Simulation summary

Intact adsorbed LaCp3 on α-cristobalite SiO2(101) with 4.9 single silanols per nm² (coverage 0.61 per nm²) was studied in r²SCAN on r²SCAN+rVV10 geometries, where its adsorbate-induced VL shift vs. the surface before adsorption equals 0.01 eV.

Within r²SCAN on r²SCAN+rVV10 geometries, intact adsorbed CoCp(CO)2 on amorphous Al2O3 with 7.2 OH per nm² (coverage 0.90 per nm²) (remark: one small patch, and a learned potential made the glass; the surface is metastable, as it has a lower form) is found to have an adsorbate-induced VL shift vs. the surface before adsorption of -0.58 eV.

Within r²SCAN on r²SCAN+rVV10 geometries, the adsorbed product of the step O-HfCl3* + H2O → O-HfCl2(OH)* + HCl (earlier: HfCl4 binds at O-H and loses Cl as HCl) on a-HfO$_{2}$ with OH coverage of 6.7 nm⁻² (coverage 0.84 per nm²) (remark: one small patch, and a learned potential made the glass; the product may have lower forms) is found to have an adsorbate-induced VL shift vs. the surface before adsorption of 1.10 eV.

Within r²SCAN on r²SCAN+rVV10 geometries, intact adsorbed SiH3(NiPr2) on bare Si(100), with buckled dimers (p(2×2)) (coverage 0.85 per nm²) (remark: at best metastable, as a reacted form is lower) is found to have an adsorbate-induced VL shift vs. the surface before adsorption of -1.10 eV.